Simulation summary

With PBEsol on r²SCAN+rVV10 geometries, we obtain for anatase TiO2:Y,Sb (1 Y and 1 Sb at Ti sites, 16-formula-unit cell) (lowest arrangement found, stress-free, space group C2, the ideal anatase cell's axes a ≤ b) (remark: not checked against measurements) a mean Z*aa(Y) of 4.30 e, a mean Born effective charge Z*bb of Y of 4.30 e, a mean Y Born charge Z* parallel to the c axis of 4.34 e, a mean Z*aa(O) of -3.05 e, a mean Born effective charge Z*bb of O of -3.05 e and a mean O Born charge Z* parallel to the c axis of -2.67 e.